Simulation summary

1. near-interfacial V_Ge center in a SiO2-on-Ge(001) stack, 4.9 Å into the Ge from interface 1, at a site bonded to 4 Ge: HSE (remark: one site in one model; this method missed its lab check) isotropic hyperfine coupling constant A_iso of the 73Ge nucleus with the most spin density, charge state +1 -141.3 MHz
2. H_i close to the Ge(111)–GeO2 boundary, on the a-GeO2 side, 5.8 Å from interface 1, bonds to O: 1 at charge +1, 1 at charge -1: HSE (remark: one site in one model; the H stays a proton, with its electrons on the stack's own atoms; this method missed its lab check) isotropic hyperfine coupling constant A_iso of the 73Ge nucleus with the most spin density, charge state 0 -663.9 MHz